Simulation summary

Within r2SCAN molecular dynamics, one impact of a neutral 5 eV H atom on bare a-Al2O3 surface (θ = 0° from the surface normal, impact parameter b = 0.79 Å (O, depth 0.6 Å) and 0.88 Å (Al, depth 1.2 Å), T_slab = 0 K, depth = 0 at the topmost host atom, negative above) (remark: one trajectory, not a mean; a learned potential made the glass) is found to have a kinetic energy of the projectile (at 12.9 fs) of 3.60 eV, a kinetic energy of the projectile (at 15.3 fs) of 3.72 eV, a kinetic energy of the projectile (at 17.7 fs) of 3.76 eV, a kinetic energy of the projectile (at 20 fs) of 3.77 eV and a kinetic energy of the projectile (at 22.3 fs) of 3.76 eV.
One impact of a neutral 50 eV Ar atom on bare Si0.5Ge0.5(100), with buckled dimers (p(2×2)) (incident at 30° from the normal, on a line that passes 1.60 Å from Ge 1.5 Å below the top and 0.75 Å from Ge 2.9 Å below the top, slab at 0 K, depths below the host's highest atom, negative above it) was studied in r2SCAN molecular dynamics (remark: one trajectory, not a mean), where its kinetic energy of the projectile (at 26.8 fs) equals 32.75 eV, its kinetic energy of the projectile (at 31.3 fs) equals 16.55 eV, its kinetic energy of the projectile (at 49 fs) equals 16.82 eV, its kinetic energy of the projectile (at 72 fs) equals 13.60 eV, its kinetic energy of the projectile (at 103.2 fs) equals 15.10 eV and its kinetic energy of the projectile (at 125.8 fs) equals 15.61 eV.
One impact of a neutral 50 eV Ar atom on clean TiN(100) surface (incident at 75° from the normal, on a line that passes 1.24 Å from N at the top and 1.97 Å from Ti 0.2 Å below the top, slab at 0 K, depths below the host's highest atom, negative above it) was studied in r2SCAN molecular dynamics (remark: one trajectory, not a mean), where its kinetic energy of the projectile (at 0.8 fs) equals 50.02 eV, its kinetic energy of the projectile (at 5 fs) equals 50.01 eV, its kinetic energy of the projectile (at 9.2 fs) equals 50.01 eV, its kinetic energy of the projectile (at 13.4 fs) equals 49.97 eV, its kinetic energy of the projectile (at 17.6 fs) equals 49.96 eV and its kinetic energy of the projectile (at 21.8 fs) equals 49.96 eV.
One impact of a neutral 25 eV Ar atom on monolayer of WSe2 (incident along the normal, on a line that passes 0.51 Å from Se at the top and 1.48 Å from W 1.7 Å below the top, slab at 0 K, depths below the host's highest atom, negative above it) was studied in r2SCAN molecular dynamics (remark: one trajectory, not a mean), where its kinetic energy of the projectile (at 42.4 fs) equals 5.87 eV, its kinetic energy of the projectile (at 54.7 fs) equals 5.72 eV, its kinetic energy of the projectile (at 66.8 fs) equals 6.43 eV, its kinetic energy of the projectile (at 78.3 fs) equals 6.88 eV, its kinetic energy of the projectile (at 89.5 fs) equals 6.98 eV and its kinetic energy of the projectile (at 100.7 fs) equals 6.99 eV.